Computed values

Mo(OH) adspecies on the Si termination of Mo5Si3(110); rev-vdW-DF2; shortest bond from adsorbate Mo to surface Si 2.39 Å; shortest bond from adsorbate Mo to surface Mo 3.03 Å; Mo-O bond length within the adsorbate 1.88 Å; O-H bond length within the adsorbate 0.97 Å
Mo((CH3)3CN)(N(CH3)2) adsorbed on Si-terminated tetragonal MoSi2(112); rev-vdW-DF2; shortest bond from adsorbate Mo to surface Si 2.52 Å; shortest bond from adsorbate Mo to surface Mo 3.26 Å; shortest bond from adsorbate N to surface Si 1.77 Å; longest C-C bond length within the adsorbate 1.54 Å; longest Mo-N bond length within the adsorbate 2.26 Å; longest C-N bond length within the adsorbate 1.48 Å
MoHCp adsorbed on Si-terminated Mo3Si(110); rev-vdW-DF2; shortest bond from adsorbate Mo to surface Si 2.50 Å; shortest bond from adsorbate Mo to surface Mo 2.72 Å; shortest bond from adsorbate H to surface Mo 1.91 Å; longest Mo-C bond length within the adsorbate 2.36 Å; longest C-C bond length within the adsorbate 1.44 Å; Mo-H bond length within the adsorbate 1.81 Å